First-principles data

- orthorhombic HfGe<sub>4</sub>O<sub>10</sub> (#60): r²SCAN magnetic moment 0.0 μB/atom
- orthorhombic CaSn<sub>2</sub>GeO<sub>7</sub> (#63): HSEsol volume 11 Å³/atom
- tetragonal ZnBeS<sub>2</sub> (#122): HSE06 with spin-orbit coupling where it matters, averaged at 300 K, over all directions mean hole mass in HSE06 0.85 mₑ
- tetragonal Ca<sub>24</sub>Sn<sub>4</sub>O<sub>31</sub>S (#99), (001) facet: r²SCAN surface energy 0.7 J/m2
- rhombohedral RbGa<sub>3</sub>O<sub>5</sub> (#167): r²SCAN density 6.00 g/cm³, energy above competing phases 59 meV/atom, cohesive energy 4.61 eV/atom
- Ti2GeO6 (Pbcn): DD-r2SCANH with spin-orbit coupling computed band gap 4.3 eV
- NdGaCl4 (I41/amd), (112) surface: r2SCAN+rVV10 surface energy 0.2 J/m2
- tetragonal Sr<sub>2</sub>Rh<sub>4</sub>B (#139): r²SCAN density 7.25 g/cm³, energy above competing phases 263 meV/atom, cohesive energy 4.66 eV/atom, states at Fermi level 0.87 per eV per atom